crystal	symmetry	theory	result
F6LuNi	C2/m	r2SCAN+U shifted to the HSE06 gap	refractive index extrapolated to infinite wavelength 1.60; high-frequency dielectric constant 2.54; n at 589 nm 1.65; optical birefringence (λ → ∞) 0.058; Δn at 589 nm 0.055; Abbe value 11
Br4HgSnTl2	C2/m	r2SCAN+rVV10 shifted to the HSE06 gap	refractive index extrapolated to infinite wavelength 2.49; high-frequency dielectric constant 6.19; n at 589 nm 2.75; optical birefringence (λ → ∞) 0.142; Δn at 589 nm 0.228; E_onset (direct absorption, α = 1/μm) 2.26 eV
Rb2FeCrSe4	Fddd	r2SCAN+rVV10 shifted to the HSE06 gap	refractive index extrapolated to infinite wavelength 2.36; high-frequency dielectric constant 5.55; n at 589 nm 2.46; optical birefringence (λ → ∞) 0.384; Δn at 589 nm 1.360; E_onset (direct absorption, α = 1/μm) 1.79 eV
Cl8Cu2RbTh	P-1	r2SCAN+rVV10 shifted to the HSE06 gap	refractive index extrapolated to infinite wavelength 2.06; high-frequency dielectric constant 4.23; n at 589 nm 1.80; optical birefringence (λ → ∞) 0.633; Δn at 589 nm 0.121; E_onset (direct absorption, α = 1/μm) 0.89 eV
Cs2CuMoS4	Fddd	r2SCAN+rVV10 shifted to the HSE06 gap	refractive index extrapolated to infinite wavelength 2.29; high-frequency dielectric constant 5.23; n at 589 nm 2.30; optical birefringence (λ → ∞) 0.179; Δn at 589 nm 1.078; E_onset (direct absorption, α = 1/μm) 1.25 eV
EuHfO3	Imma	r2SCAN shifted to the HSE06 gap	refractive index extrapolated to infinite wavelength 2.13; high-frequency dielectric constant 4.55; n at 589 nm 2.29; optical birefringence (λ → ∞) 0.016; Δn at 589 nm 0.046; E_onset (direct absorption, α = 1/μm) 2.22 eV
Ni2O4Zn	I41/a	r2SCAN+U shifted to the HSE06 gap	refractive index extrapolated to infinite wavelength 2.69; high-frequency dielectric constant 7.23; n at 589 nm 3.59; optical birefringence (λ → ∞) 0.061; Δn at 589 nm 0.398; E_onset (direct absorption, α = 1/μm) 2.14 eV
Br8H2MoTl	P-1	r2SCAN+U+rVV10 shifted to the HSE06 gap	refractive index extrapolated to infinite wavelength 2.42; high-frequency dielectric constant 5.85; n at 589 nm 2.40; optical birefringence (λ → ∞) 0.240; Δn at 589 nm 1.685; E_onset (direct absorption, α = 1/μm) 1.10 eV
BMgO3Rb	P213	r2SCAN shifted to the HSE06 gap	refractive index extrapolated to infinite wavelength 1.57; high-frequency dielectric constant 2.47; n at 589 nm 1.58; Abbe value 72; E_onset (direct absorption, α = 1/μm) 6.94 eV; theoretical E_onset − E_g 0.75 eV
NaH3F4	R-3c	r2SCAN shifted to the HSE06 gap	refractive index extrapolated to infinite wavelength 1.31; high-frequency dielectric constant 1.71; n at 589 nm 1.31; optical birefringence (λ → ∞) 0.056; Δn at 589 nm 0.057; Abbe value 130
RbCdCrBr6	P312	r2SCAN+U+rVV10 shifted to the HSE06 gap	refractive index extrapolated to infinite wavelength 1.86; high-frequency dielectric constant 3.47; n at 589 nm 1.93; optical birefringence (λ → ∞) 0.038; Δn at 589 nm 0.049; Abbe value 15
Ra(HF2)2	Fddd	r2SCAN shifted to the HSE06 gap	refractive index extrapolated to infinite wavelength 1.40; high-frequency dielectric constant 1.96; n at 589 nm 1.41; optical birefringence (λ → ∞) 0.032; Δn at 589 nm 0.032; Abbe value 110
CsCd2VCl8	P-1	r2SCAN+U+rVV10 shifted to the HSE06 gap	refractive index extrapolated to infinite wavelength 1.80; high-frequency dielectric constant 3.26; n at 589 nm 1.85; optical birefringence (λ → ∞) 0.073; Δn at 589 nm 0.090; Abbe value 24
Cl5InNp	C2/c	r2SCAN+rVV10 shifted to the HSE06 gap	refractive index extrapolated to infinite wavelength 1.96; high-frequency dielectric constant 3.85; n at 589 nm 2.05; optical birefringence (λ → ∞) 0.116; Δn at 589 nm 0.154; E_onset (direct absorption, α = 1/μm) 2.60 eV
CeLaNa2O12Ti4	C2	r2SCAN+U shifted to the HSE06 gap	refractive index extrapolated to infinite wavelength 2.24; high-frequency dielectric constant 5.00; n at 589 nm 2.36; optical birefringence (λ → ∞) 0.022; Δn at 589 nm 0.014; E_onset (direct absorption, α = 1/μm) 2.27 eV
Cu2Na2O6Te	C2/m	r2SCAN shifted to the HSE06 gap	refractive index extrapolated to infinite wavelength 1.83; high-frequency dielectric constant 3.37; n at 589 nm 1.88; optical birefringence (λ → ∞) 0.282; Δn at 589 nm 0.336; Abbe value 22
Cl9Cs3Mn2Zn	R3m	r2SCAN+U+rVV10 shifted to the HSE06 gap	refractive index extrapolated to infinite wavelength 1.77; high-frequency dielectric constant 3.14; n at 589 nm 1.80; optical birefringence (λ → ∞) 0.011; Δn at 589 nm 0.012; Abbe value 41
AuF6P	Fm-3m	r2SCAN shifted to the HSE06 gap	refractive index extrapolated to infinite wavelength 1.39; high-frequency dielectric constant 1.94; n at 589 nm 1.40; Abbe value 57; E_onset (direct absorption, α = 1/μm) 4.14 eV; theoretical E_onset − E_g 0.72 eV
Ba3NiO9Ru2	P63/mmc	r2SCAN+U shifted to the HSE06 gap	refractive index extrapolated to infinite wavelength 2.37; high-frequency dielectric constant 5.61; n at 589 nm 2.56; optical birefringence (λ → ∞) 0.122; Δn at 589 nm 0.227; E_onset (direct absorption, α = 1/μm) 2.65 eV
Li4MoO5	P-1	r2SCAN shifted to the HSE06 gap	refractive index extrapolated to infinite wavelength 2.12; high-frequency dielectric constant 4.48; n at 589 nm 2.19; optical birefringence (λ → ∞) 0.145; Δn at 589 nm 0.174; Abbe value 20
C10H9N	P21/c	r2SCAN+rVV10 shifted to the HSE06 gap	refractive index extrapolated to infinite wavelength 1.87; high-frequency dielectric constant 3.50; n at 589 nm 1.95; optical birefringence (λ → ∞) 0.512; Δn at 589 nm 0.600; Abbe value 15
C13H13AgN2O2S	P-1	r2SCAN+rVV10 shifted to the HSE06 gap	refractive index extrapolated to infinite wavelength 1.80; high-frequency dielectric constant 3.23; n at 589 nm 1.84; optical birefringence (λ → ∞) 0.262; Δn at 589 nm 0.294; Abbe value 24
AgAuF5	P-1	r2SCAN shifted to the HSE06 gap	refractive index extrapolated to infinite wavelength 2.20; high-frequency dielectric constant 4.82; n at 589 nm 2.79; optical birefringence (λ → ∞) 1.135; Δn at 589 nm 2.271; E_onset (direct absorption, α = 1/μm) 2.51 eV
CaSb2Te4	R-3m	r2SCAN shifted to the HSE06 gap + spin-orbit coupling	refractive index extrapolated to infinite wavelength 4.35; high-frequency dielectric constant 19.0; n at 589 nm 5.04; optical birefringence (λ → ∞) 0.519; Δn at 589 nm 0.306; E_onset (direct absorption, α = 1/μm) 0.66 eV